We ran r2SCAN meta-GGA on tetragonal Mo-Ni-Zn compound MoNi5Zn4 (P4/mmm, #123) and found that its C_abs/V of a small sphere in water (400–700 nm) is 18 μm²/μm³ and its C_abs/V of a small sphere in water (700–1350 nm) is 4.5 μm²/μm³.
We ran HSE06 hybrid DFT on RaSrSe2 (R-3m) and found that its calculated lowest direct bandgap is 3.30 eV, its calculated band gap in the presence of spin-orbit coupling is 2.79 eV and its calculated lowest direct bandgap including spin-orbit interaction is 3.12 eV.
We ran r2SCAN meta-GGA on Sr2Zn(SeO3)3 (P-1) and found that its bulk modulus B is 47 GPa.
We ran r2SCAN meta-GGA on cubic Mg-V-Rh-Ir compound MgVRhIr (F-43m, #216) and found that its C_abs/V of a small sphere in water (400–700 nm) is 9.8 μm²/μm³ and its C_abs/V of a small sphere in water (700–1350 nm) is 3.7 μm²/μm³.
When La4Pd12Si (Im-3m) is calculated with r2SCAN meta-GGA, the La 5d electron count per atom (filled states) is 2.0, the mean energy of the filled lanthanum 5d states measured from the Fermi level is -3.42 eV, the La 4f electron count per atom (filled states) is 0.2, the mean energy of the filled lanthanum 4f states measured from the Fermi level is -2.98 eV, the Pd 4d electron count per atom (filled states) is 9.3 and the mean energy of the filled palladium 4d states measured from the Fermi level is -3.38 eV.
We ran r2SCAN meta-GGA on hexagonal Zr-Ni-Bi compound Zr6NiBi2 (P-62m, #189) and found that its optical dielectric constant (real part, 633 nm) is 3.9 and its imaginary part of the dielectric constant at a wavelength of 633 nm is 20.
We ran r2SCAN+rVV10 on C30H24N6 (P-1) and found that its average volume per atom is 10 A^3/atom.
When orthorhombic Y-Ag compound Y6Ag5 (Immm, #71) is calculated with r2SCAN meta-GGA, the absorptive part of the interband relative permittivity at 0.5 eV is 102, the absorptive part of the interband relative permittivity at 0.75 eV is 52, the absorptive part of the interband relative permittivity at 1 eV is 27, the absorptive part of the interband relative permittivity at 1.25 eV is 16, the absorptive part of the interband relative permittivity at 1.5 eV is 10 and the absorptive part of the interband relative permittivity at 2 eV is 8.1.
We ran r2SCAN+rVV10 on Cs2CuH3 (P63/mmc) and found that its valence-band hole effective mass within the ab plane is 1.0 m_0 and its hole effective mass along the c axis is 1.9 m_0.
We ran r2SCAN meta-GGA on monoclinic K4In2Si8O21 (P21/c, #14) and found that its 11 component of the elastic stiffness tensor in Voigt notation is 75.3 GPa, its 12 component of the elastic stiffness tensor in Voigt notation is 27.3 GPa, its 13 component of the elastic stiffness tensor in Voigt notation is 23.5 GPa, its 22 component of the elastic stiffness tensor in Voigt notation is 150 GPa, its 23 component of the elastic stiffness tensor in Voigt notation is 41.2 GPa and its 33 component of the elastic stiffness tensor in Voigt notation is 116 GPa.
We ran r2SCAN meta-GGA on tetragonal Ta-Co-Ga compound TaCoGa2 (P4/mmm, #123) and found that its electric field gradient (EFG) V_zz at tantalum nuclei is 14.1 ×10²¹ V/m², its EFG asymmetry (Ta) is 0.00, its absolute value of the nuclear quadrupole coupling constant of tantalum is 1081 MHz, its highest pure quadrupole resonance frequency of tantalum is 232 MHz, its electric field gradient (EFG) V_zz at cobalt nuclei is 1.30 ×10²¹ V/m² and its EFG asymmetry (Co) is 0.00.
We ran r2SCAN meta-GGA on orthorhombic Rh-In compound RhIn3 (Cmcm, #63) and found that its Rh 4d electron count per atom (filled states) is 8.5, its mean energy of the filled rhodium 4d states measured from the Fermi level is -2.42 eV, its In 5s electron count per atom (filled states) is 1.1, its mean energy of the filled indium 5s states measured from the Fermi level is -5.57 eV, its In 5p electron count per atom (filled states) is 1.9 and its mean energy of the filled indium 5p states measured from the Fermi level is -3.65 eV.
We ran r2SCAN meta-GGA on orthorhombic niobium cobalt boride Nb3CoB7 (Cmcm, #63) and found that its resistivity–mean free path product along the worst axis is 15.0 ×10⁻¹⁶ Ω m².
We ran r2SCAN meta-GGA on hexagonal mercury (P6/mmm, #191) and found that its Fermi-level DOS including spin-orbit effects is 0.16 per eV per atom.
We ran r2SCAN meta-GGA on tetragonal Sr-Pd-Al compound SrPdAl5 (P4/mmm, #123) and found that its bulk modulus B is 74 GPa.
We ran r2SCAN+rVV10 on monoclinic radon tetrafluoride (P21/c, #14) and found that its hole effective mass at 2° from the c axis is 1.4 m_0, its b-axis hole effective mass is 2.2 m_0 and its hole eff. mass (2° from bc-plane normal) is 37 m_0.
We ran r2SCAN+U on Mg2Cr2O7 (P-1) and found that its mean-field critical temperature is 74 K and its Weiss temperature θ_W is 74 K.
We ran r2SCAN+rVV10 shifted to the HSE06 gap on orthorhombic rubidium bismuth selenide Rb8Bi2Se (Immm, #71) and found that its refractive index extrapolated to infinite wavelength is 2.55, its high-frequency dielectric constant is 6.51, its index of refraction n for 589 nm light is 3.06, its double refraction at long wavelengths is 0.060, its Δn(589 nm) is 0.312 and its E_onset (direct absorption, α = 1/μm) is 0.81 eV.
When monoclinic C4H4F3LiO6S (P21/c, #14) is calculated with r2SCAN+rVV10, the average Bader charge of Li is 0.91 e, the average Bader charge of H is 0.09 e, the average Bader charge of C is 1.26 e, the average Bader charge of O is -1.30 e, the average Bader charge of S is 3.49 e and the average Bader charge of F is -0.67 e.
When trigonal cesium thallium lead bromide CsTlPbBr6 (P312, #149) is calculated with r2SCAN+rVV10, the electric field gradient (EFG) V_zz at cesium nuclei is -1.66 ×10²¹ V/m², the EFG asymmetry (Cs) is 0.00, the absolute value of the nuclear quadrupole coupling constant of cesium is 0.137 MHz, the highest pure quadrupole resonance frequency of cesium is 0.029 MHz, the electric field gradient (EFG) V_zz at thallium nuclei is -1.87 ×10²¹ V/m² and the EFG asymmetry (Tl) is 0.00.
When Mg5NbRh6 (Cmmm) is calculated with r2SCAN meta-GGA, the average volume per atom is 15 A^3/atom.
When EuY2Se4 (Pnma) is calculated with r2SCAN+rVV10, the maximum sphere-projected spin moment is 6.87 μB and the total energy of the lowest non-AM ordering minus that of the lowest AM ordering is -0.3 meV per magnetic atom.
When tetragonal Ti-Mn-Ru compound Ti3MnRu4 (P4/mmm, #123) is calculated with r2SCAN meta-GGA, the average volume per atom is 14 A^3/atom.
We ran r2SCAN meta-GGA on orthorhombic Fe-Pd compound Fe3Pd5 (Cmmm, #65) and found that its shear modulus is 65.6 GPa, its Young's modulus E is 176 GPa, its Poisson's ratio is 0.34, its crystal density is 10.3 g cm⁻³, its B is 180 GPa and its elastic anisotropy index Aᵁ is 0.70.